VSbSe₃ (No. 62), 121Sb Mössbauer effect / r2SCAN+rVV10 / chemical isomer shift of antimony with respect to InSb: -5.19 mm/s / Mössbauer quadrupole coupling of antimony: 9.72 mm/s / EFG V_zz (Sb): -22.2 ×10²¹ V/m² / electric field gradient asymmetry η at the antimony nucleus: 0.25
CuFr₂Sb (No. 63), 121Sb Mössbauer effect / r2SCAN+rVV10 / chemical isomer shift of antimony with respect to InSb: 1.17 mm/s / Mössbauer quadrupole coupling of antimony: 0.50 mm/s / EFG V_zz (Sb): -1.14 ×10²¹ V/m² / electric field gradient asymmetry η at the antimony nucleus: 0.16